Within LDA, Au3Cu5 [#65] (biaxially strained by +1.2% in the (001) plane) is found to have a calculated band gap of 0.0 eV.